DFT results

bare (-111)-oriented monoclinic ZrO2 surface, ordered monolayer of the carboxylic acid C12H22O2 (R-COOH → RCOO* + H*, R = undec-10-enyl, H* on a surface anion) by rev-vdW-DF2 (remark: not checked against measurements; a small difference, which magnifies errors) → reaction energy per additional molecule as coverage goes from 2.25 to 4.51 nm⁻² (negative if favourable) -2.3 eV
bare rutile TiO2(110), ordered monolayer of the phosphonic acid C4H11O3P (R-PO(OH)2 → RPO3H* + H*, R = butyl, H* on a surface anion) by r²SCAN+rVV10 on rev-vdW-DF2 geometries (remark: not checked against measurements; sensitive to the slab's thickness; a small difference, which magnifies errors; at one density or more, protons moved, so the layer isn't quite the equation's product) → reaction energy per additional molecule as coverage goes from 2.61 to 3.49 nm⁻² (negative if favourable) -1.9 eV
uncovered (110) surface of SnO2 with the rutile structure, ordered monolayer of the phosphonic acid C11H25O3P (R-PO(OH)2 → RPO3H* + H*, R = undecyl, H* on a surface anion) by r²SCAN+rVV10 on rev-vdW-DF2 geometries (remark: not checked against measurements; sensitive to the slab's thickness; a small difference, which magnifies errors; at one density or more, not every molecule is bonded to the surface; at one density or more, a proton has passed between the heads, so the equation gives their average form) → reaction energy per additional molecule as coverage goes from 3.11 to 4.66 nm⁻² (negative if favourable) -2.1 eV
unmodified GaN (10-10) surface, ordered monolayer of the carboxylic acid C13H23F3O2 (R-COOH → RCOO* + H*, R = 12,12,12-trifluorododecyl, H* on a surface anion) by rev-vdW-DF2 (remark: not checked against measurements; a small difference, which magnifies errors) → reaction energy per additional molecule as coverage goes from 2.43 to 3.04 nm⁻² (negative if favourable) -4.6 eV, reaction energy per additional molecule as coverage goes from 3.04 to 4.06 nm⁻² (negative if favourable) -3.0 eV
unmodified MgO (100) surface, ordered monolayer of the amine C8H19N (R-NH2 → RNH2*, R = octyl) by r²SCAN+rVV10 on rev-vdW-DF2 geometries (remark: not checked against measurements; a small difference, which magnifies errors) → reaction energy per additional molecule as coverage goes from 3.25 to 3.79 nm⁻² (negative if favourable) -1.3 eV, reaction energy per additional molecule as coverage goes from 3.79 to 4.55 nm⁻² (negative if favourable) -1.5 eV